Calculated properties

At the MACE-MPA-0 (machine-learned potential) level, Ni substituting for Co in CoPtPdCu (P4mm) (1 in 8) shows a substitution energy of 0.0 eV.

According to SevenNet-l3i5 (machine-learned potential), S substituting for O (next to 1 Hf and 1 Zr) in Ba3Hf2ZrO9 (P-3m1) (1 in 18) has a substitution energy of 3.5 eV.

At the PBEsol+D3(BJ) level, a S dopant on a Te site (site 2 of 2) in InGa2TeSe2 (P3m1, no. 156) (1 in every 8 substituted) (remark: doubtful: it includes the strain energy of another functional's geometry) shows a substitution energy of -0.9 eV.

At the DFT-LDA level, a Pt dopant on a Ni site in BaIrNiSi2 (I-4m2, no. 119) (1 in every 5 substituted) (remark: doubtful: it includes the strain energy of another functional's geometry) shows a substitution energy of -0.7 eV.

According to optPBE-vdW, a Ga dopant on a Si site (site 3 of 3) in Sc2CoPt3Si4 (P-4m2, no. 115) (1 in every 16 substituted) (remark: doubtful: it includes the strain energy of another functional's geometry) has a substitution energy of 0.7 eV.

According to HSE06 hybrid DFT, a vanadium dopant on a Ti site in pyrochlore gadolinium titanate (1 in every 8 substituted) (remark: doubtful: it includes the strain energy of another functional's geometry) has a substitution energy of 2.0 eV.

At the rMS-RPBEl level, Na substituting for Hf (4-fold site) in Hf3Ge2 (P4/mbm) (1 in 18) (remark: doubtful: it includes the strain energy of another functional's geometry) shows a substitution energy of 2.5 eV.

According to rev-vdW-DF2, an Al dopant on a Ga site (12-fold site) in SrCoGa5 (P4/mmm, no. 123) (1 in every 20 substituted) (remark: doubtful: it includes the strain energy of another functional's geometry) has a substitution energy of 0.3 eV.

According to r2SCAN meta-GGA, Hg substituting for Ag in AgIBr2 (C2/m) (1 in 8) (remark: doubtful) has a substitution energy of 0.4 eV.

At the BEEF-vdW level, a Na dopant on an Al site in WAl12 (Im-3, no. 204) (1 in every 24 substituted) shows a substitution energy of 1.8 eV.

At the r2SCAN meta-GGA level, a N dopant on a C site (site 2 of 3) in NbSi4C5 (I-4m2, no. 119) (1 in every 25 substituted) shows a substitution energy of -0.9 eV.

At the DFT (PBEsol) level, a Ga dopant on a Sn site in Mg2SnSiP4 (I-4, no. 82) (1 in every 8 substituted) shows a substitution energy of 0.5 eV.

According to DFT (PBEsol), a Ta dopant on a Hf site in Zn2HfO4 (Pbam, no. 55) (1 in every 4 substituted) (remark: doubtful: two programs disagree under PBEsol) has a substitution energy of 3.1 eV.

According to DFT (PBEsol), a Ba dopant on a Ca site in cubic monocalcium silicate perovskite (Pm-3m, no. 221) (1 in every 8 substituted) has a substitution energy of 1.8 eV.

At the r2SCAN meta-GGA level, Si substituting for In (next to 2 N) in In4N3As (Pmm2) (1 in 16) shows a substitution energy of -0.6 eV.

According to r2SCAN+rVV10, a Li dopant on a Hf site in cubic trihafnium tetranitride (1 in every 12 substituted) (remark: doubtful) has a substitution energy of 6.6 eV.

At the r2SCAN+rVV10+SOC level, In substituting for Sb (next to 1 Au, 2 Pd and 1 Sb) in Pd3AuSb8 (R-3) (1 in 16) (remark: doubtful: it includes the strain energy of another functional's geometry) shows a substitution energy of 0.2 eV.

At the DFT (PBEsol) level, a Mn dopant on a Ni site in PdCo2NiGe2 (P3m1, no. 156) (1 in every 6 substituted) shows a substitution energy of 0.8 eV.

According to PET-MAD-S 1.6 (machine-learned potential), a P dopant on a B site in AlB2-type magnesium diboride (1 in every 48 substituted) has a substitution energy of -0.6 eV.

According to PET-OMAD-S (machine-learned potential), a Pb dopant on a Mo site in Ti3Mo3Al2 (R32, no. 155) (1 in every 12 substituted) has a substitution energy of 1.2 eV.

According to PET-OMAD-S (machine-learned potential), an As dopant on a Ge site (site 2 of 3) in Nb2W2Ge3Si5 (Pmm2, no. 25) (1 in every 6 substituted) has a substitution energy of -0.1 eV.

According to r2SCAN meta-GGA, Cu substituting for Pt in CaPt2O4 (P42/mmc) (1 in 8) has a substitution energy of 0.0 eV.

At the r2SCAN meta-GGA level, a Zr dopant on a Ti site (site 2 of 5) in HfTi5N4O6 (Cm, no. 8) (1 in every 15 substituted) shows a substitution energy of -0.5 eV.

According to r2SCAN+D3(BJ), a Sb dopant on a S site (site 1 of 2) in KIrS2 (R3m, no. 160) (1 in every 14 substituted) has a substitution energy of 2.6 eV.

At the DFT-LDA level, a S dopant on an O site (site 2 of 3) in Ag6Mo2O7F3Cl (P3m1, no. 156) (1 in every 14 substituted) (remark: doubtful: it includes the strain energy of another functional's geometry) shows a substitution energy of 1.8 eV.

At the r2SCAN+SOC level, a Se dopant on an As site (next to 3 Ga and 1 In) in InGa3N2As2 (Pm, no. 6) (1 in every 8 substituted) (remark: doubtful: it includes the strain energy of another functional's geometry) shows a substitution energy of -0.5 eV.

At the r2SCAN meta-GGA level, a Mg dopant on an In site (site 2 of 4) in In4GaAlSb6 (Pmm2, no. 25) (1 in every 8 substituted) (remark: doubtful) shows a substitution energy of -0.6 eV.

At the r2SCAN+D3(BJ) level, a Se dopant on a Te site (site 1 of 3) in magnesium telluride (MgTe) (R3m, no. 160) (1 in every 21 substituted) (remark: doubtful: it includes the strain energy of another functional's geometry) shows a substitution energy of -0.7 eV.

According to DFT (PBEsol), I substituting for Te in BeZn3Te4 (P-43m) (1 in 16) has a substitution energy of 1.4 eV.

According to r2SCAN+SOC, a Br dopant on a Cl site in Cs2NbClI5 (I4mm, no. 107) (1 in every 4 substituted) (remark: doubtful: it includes the strain energy of another functional's geometry) has a substitution energy of 0.4 eV.

According to HSE06 hybrid DFT, a Si dopant on a Ge site in chalcopyrite zinc germanium diarsenide (1 in every 10 substituted) (remark: doubtful: it includes the strain energy of another functional's geometry) has a substitution energy of -0.2 eV.

According to HSE06 hybrid DFT, an Al dopant on a Ge site (site 2 of 5) in Ge5Si (P21, no. 4) (1 in every 20 substituted) has a substitution energy of 0.6 eV.